Simulation summary

crystal & space group & case & method & mean distance from V to its 6 nearest neighbours [Å] \\
\hline
VSnO$_{4}$ (vanadium tin oxide) & Cmmm, orthorhombic & m/n superlattice, m = 1, n = 1 & r²SCAN & 1.943 \\